Simulation summary

With r2SCAN+rVV10, we obtain for a C atom (in a molecule with no bond to the surface; bonded to 2 H, N and C; one of 2 alike) of intact adsorbed trimethyl(pyrrolidino)silane on α-cristobalite SiO2(101) with 4.9 single silanols per nm² (coverage 0.61 per nm²) a shortest C–H bond of 1.09 Å, a d_max(C–H) of 1.10 Å, a C–N bond length of 1.49 Å, a C-C bond distance of 1.53 Å and a height z (z = 0 at the top heavy atom of the adsorbate-free surface) of 2.1 Å. With r2SCAN with semicore states, we obtain for an O atom (bonded to 1 In, 1 Ga and 1 Zn at 1.82 to 2.11 Å) in low-density amorphous InGaZnO4 (5.24 g/cm³) (pristine, quenched model 8) (remark: such values missed their lab check; a learned potential made the glass) a ¹⁷O quadrupole coupling constant (C_Q) of 4.42 MHz.